With r²SCAN, we obtain for orthorhombic Al4O7Pb (space group Pmn21) a calculated minimum vertical gap between the valence and conduction bands of 4.79 eV and a calculated SOC-corrected band gap of 3.93 eV. With HSE, we obtain for triclinic Ca2CrO8Ta2 (space group P-1) a calculated minimum vertical gap between the valence and conduction bands of 3.55 eV and a calculated SOC-corrected band gap of 3.51 eV. Calculations on PrPO4 (space group P21/c) with HSE (remark: 4f levels left out) yield a calculated minimum vertical gap between the valence and conduction bands of 7.50 eV. Calculations on IrBr3 (space group C2/m) with HSE yield a calculated minimum vertical gap between the valence and conduction bands of 2.84 eV, a calculated SOC-corrected band gap of 2.73 eV and a calculated E_g^dir (with SOC) of 2.78 eV. With HSE, we obtain for rhombohedral KSe2Sm (space group R-3m) (remark: 4f levels left out) a calculated minimum vertical gap between the valence and conduction bands of 3.37 eV. Calculations on SnGeS2 (space group Pmc21) with r2SCAN+rVV10 yield a calculated minimum vertical gap between the valence and conduction bands of 1.44 eV and a calculated SOC-corrected band gap of 1.03 eV. Calculations on trigonal Cs2LaNpSe4 (space group P-3m1) with HSE yield a calculated minimum vertical gap between the valence and conduction bands of 1.76 eV. Calculations on monoclinic Cl4NbOTl (space group C2) with HSE yield a calculated minimum vertical gap between the valence and conduction bands of 2.97 eV, a calculated SOC-corrected band gap of 2.59 eV and a calculated E_g^dir (with SOC) of 2.95 eV. With HSE, we obtain for NiGa2SnO6 (space group R3) a calculated minimum vertical gap between the valence and conduction bands of 3.52 eV and a calculated SOC-corrected band gap of 3.51 eV. Calculations on orthorhombic titanium oxysulfate (TiO(SO4)) (space group Pnma) with HSE yield a calculated minimum vertical gap between the valence and conduction bands of 3.71 eV and a calculated SOC-corrected band gap of 3.70 eV. Calculations on rhombohedral Ge2P2Sr (space group R-3m) with HSE yield a calculated minimum vertical gap between the valence and conduction bands of 0.20 eV, a calculated SOC-corrected band gap of 0.05 eV and a calculated E_g^dir (with SOC) of 0.19 eV. With HSE, we obtain for monoclinic AgBr5K6 (space group C2/m) a calculated minimum vertical gap between the valence and conduction bands of 3.38 eV and a calculated SOC-corrected band gap of 3.31 eV.